GGA-PBEsol gives hexagonal W4MoN5 in P-6m2, no. 187 (under biaxial strain of +0.8% in the (0001) plane) (remark: doubtful) a density of states within about 0.2 eV of the Fermi energy of 0.553 states/eV per atom and a strain energy per atom of 2.231 meV/atom.